[ωB97M-V//ωB97X-D3(BJ)] gaseous TiF2(OH)2, name: difluorodihydroxotitanium (remark: not checked against measurements): vertical ionization energy = 12.52 eV, adiabatic ionization energy = 11.42 eV, vertical electron affinity = 0.01 eV, adiabatic electron affinity = 1.05 eV, anion vertical detachment energy = 1.99 eV
[B2GP-PLYP-D3(BJ)//ωB97X-D3(BJ)] gaseous MoOCl(OH), name: chloro(hydroxo)oxomolybdenum (remark: not checked against measurements): vertical ionization energy = 8.75 eV, adiabatic ionization energy = 8.45 eV, vertical electron affinity = 1.39 eV, adiabatic electron affinity = 1.62 eV, anion vertical detachment energy = 1.76 eV